## (101)-oriented scheelite-type lutetium orthovanadate surface, t_film = 4.5 Å
HSE12s results
remark: doubtful: it includes the strain energy of another functional's geometry
surface energy: 0.66 J/m2

## orthorhombic titanium niobium boride (Ti2NbB4) (space group No. 71), (100)-oriented surface, t_film = 7.6 Å
PBEsol results
surface energy: 3.70 J/m2

## Y3CuO (space group Cmcm), (100) surface, 7.1 Å film
BEEF-vdW results
remark: doubtful: it includes the strain energy of another functional's geometry
surface energy: 1.16 J/m2

## Cd2HgS3 (space group Cmc21), (010) surface, 7.2 Å film
r2SCAN results
surface energy: 0.32 J/m2

## monoclinic thallium copper zirconium sulfide (Tl2Cu2ZrS4) (space group No. 12), (010)-oriented surface, t_film = 7.4 Å
LDA results
remark: doubtful: it includes the strain energy of another functional's geometry
surface energy: 0.60 J/m2

## Hf5Rh4Cu (space group P4/mmm), (110) surface, 6.9 Å film
PBEsol results
surface energy: 1.78 J/m2

## trigonal Ti2TaRu6Al3 intermetallic (space group No. 164), (10-10)-oriented surface, t_film = 11.1 Å
r2SCAN results
surface energy: 2.82 J/m2

## Rh7Pt2 (space group P-31m), (0001) surface, 13.2 Å film
PBEsol results
surface energy: 2.56 J/m2

## (101)-oriented scheelite-type calcium molybdate surface, t_film = 9.5 Å
vdW-DF2 results
remark: doubtful: it includes the strain energy of another functional's geometry
surface energy: 0.70 J/m2

## orthorhombic zirconium iridium phosphide (ZrIrP) (space group No. 62), (100)-oriented surface, t_film = 16.2 Å
GAM results
remark: doubtful: it includes the strain energy of another functional's geometry
surface energy: 2.51 J/m2

## orthorhombic radium silver tin sulfide (RaAg2SnS4) (space group No. 23), (010)-oriented surface, t_film = 3.6 Å
PBEsol results
surface energy: 0.27 J/m2

## tetragonal RuRh4Pt4 intermetallic (space group No. 139), (100)-oriented surface, t_film = 4.1 Å
PBEsol results
surface energy: 2.67 J/m2

## tetragonal TaAu2Cu intermetallic (space group No. 99), (110)-oriented surface, t_film = 8.1 Å
PET-OMAD-S (machine-learned potential) results
surface energy: 1.73 J/m2

## Hf6N5 (space group C2/m), (110) surface, 13.7 Å film
r2SCAN results
surface energy: 2.40 J/m2

## tetragonal Ir8Co intermetallic (space group No. 139), (100)-oriented surface, t_film = 8.0 Å
HSE06 results
remark: doubtful: it includes the strain energy of another functional's geometry
surface energy: 2.65 J/m2

## (100)-oriented monoclinic ordered Hg0.6Zn0.4Te surface (space group No. 5), t_film = 5.0 Å
SevenNet-l3i5 (machine-learned potential) results
surface energy: 0.20 J/m2

## tetragonal hafnium nickel boride (HfNi2B2) (space group No. 139), (100)-oriented surface, t_film = 6.8 Å
r2SCAN results
surface energy: 3.31 J/m2

## Pd2SeS3 (space group P21), (100) surface, 17.3 Å film
PBEsol results
surface energy: 0.59 J/m2

## orthorhombic Ba2SnBi2 intermetallic (space group No. 36), (100)-oriented surface, t_film = 4.7 Å
PET-MAD-S 1.6 (machine-learned potential) results
surface energy: 0.53 J/m2

## (11-20)-oriented trigonal ordered LaPtSb0.5P0.5 surface (space group No. 156), t_film = 6.6 Å
r2SCAN results
surface energy: 1.07 J/m2

## hexagonal hafnium gold zinc nitride (Hf4AuZnN2) (space group No. 187), (11-20)-oriented surface, t_film = 8.0 Å
PBEsol results
surface energy: 2.02 J/m2

## Al2CS (space group I-42d), (110) surface, 5.3 Å film
HSE06 results
surface energy: 1.63 J/m2

## (101)-oriented tetragonal La2SbO2 surface (space group No. 139), t_film = 11.5 Å
PET-MAD-S 1.6 (machine-learned potential) results
remark: doubtful: the cells may differ in a second way, such as a distortion that only some of them made, so their differences needn't come from the stated change
surface energy: 0.82 J/m2

## monoclinic calcium lanthanum zirconium oxide (CaLa2ZrO6) (space group No. 14), (010)-oriented surface, t_film = 6.0 Å
PBEsol results
surface energy: 1.01 J/m2